Simulation summary

YSc2PbN (P4/mmm, No. 123) by DFT-r2SCAN (remark: the magnetic order is undecided) => lead of parallel spins over the best other order 1 meV per magnetic atom
V3Mn5Si16 (Fmmm, No. 69) by DFT-r2SCAN => lead of parallel spins over the best other order 9 meV per magnetic atom
HfZr3TiTcSe12 (P1) by r2SCAN+rVV10 => lead of parallel spins over the best other order -29 meV per magnetic atom